Simulation summary

Q: What does G₀W₀@r²SCAN give for orthorhombic magnesium nickel oxide (Mg5Ni2O8) (Immm) (start: r²SCAN)?
A: The QP gap E_g from r2SCAN-based G0W0 is 2.46 eV, the minimum spin-conserving direct band gap (r2SCAN+G0W0) is 2.48 eV, the CBM spin splitting (G0W0, r²SCAN starting point) is 0.00 eV and the valence band edge spin splitting (G0W0 on r2SCAN) is 0.00 eV.